First-principles data

ThPSe (space group P4/nmm, tetragonal) / r2SCAN / ΔEf: -1.64 eV atom⁻¹
ytterbium oxysulfide (Yb2O2S) (space group P-3m1, trigonal) / r2SCAN / ΔEf: -3.08 eV atom⁻¹
MoSrF5 (space group C2/c, monoclinic) / r²SCAN+U / ΔEf: -3.40 eV atom⁻¹
CrZn2N3 (space group Cmc2_1, orthorhombic) / r2SCAN / ΔEf: -0.29 eV atom⁻¹
ZnSrGe2O6 (space group C2/c, monoclinic) / r2SCAN / ΔEf: -2.09 eV atom⁻¹
NiCu4Si2S7 (space group P1, triclinic) / r2SCAN / ΔEf: -0.55 eV atom⁻¹
In2GeS4 (space group Pnma) / r2SCAN / ΔEf: -0.59 eV atom⁻¹
TiCu4Se4 (space group I-42m, tetragonal) / r2SCAN / ΔEf: -0.58 eV atom⁻¹
PtNiZnO4 (space group Imma, orthorhombic) / r²SCAN+U / ΔEf: -1.20 eV atom⁻¹
iridium ditelluride (IrTe2) (space group C2/m, monoclinic) / r2SCAN / ΔEf: -0.34 eV atom⁻¹
AuCrSe4 (space group P2/m) / r2SCAN / ΔEf: -0.41 eV atom⁻¹
CuPd7 (space group Fm-3m, cubic) / r2SCAN / ΔEf: -0.03 eV atom⁻¹
Ca5Ge2N6 (space group C2/c, monoclinic) / r2SCAN / ΔEf: -0.92 eV atom⁻¹
TbCl2F (space group C2/c, monoclinic) / r2SCAN / ΔEf: -3.27 eV atom⁻¹
SrMn2(P2O7)2 (space group P-1) / r²SCAN+U / ΔEf: -2.56 eV atom⁻¹
MoCaF5 (space group C2/c, monoclinic) / r²SCAN+U / ΔEf: -3.39 eV atom⁻¹
In5CuSe4S4 (space group P-42m, tetragonal) / r²SCAN+rVV10 / ΔEf: -0.66 eV atom⁻¹
Zn2Al3CrO8 (space group R-3m) / r²SCAN+U / ΔEf: -2.80 eV atom⁻¹
Ti3La2Li2O10 (space group I4/mmm, tetragonal) / r2SCAN / ΔEf: -3.35 eV atom⁻¹
Ac2NI2Cl (space group Ibam, orthorhombic) / r²SCAN+rVV10 / ΔEf: -2.16 eV atom⁻¹
lithium strontium phosphate (LiSrPO4) (space group P6_1, hexagonal) / r2SCAN / ΔEf: -2.93 eV atom⁻¹
SnBiAgS4 (space group Imma, orthorhombic) / r²SCAN+rVV10 / ΔEf: -0.39 eV atom⁻¹
LaAsTe (space group Pnma) / r²SCAN+rVV10 / ΔEf: -1.52 eV atom⁻¹
UNa2F6 (space group P-3, trigonal) / r²SCAN+U / ΔEf: -3.62 eV atom⁻¹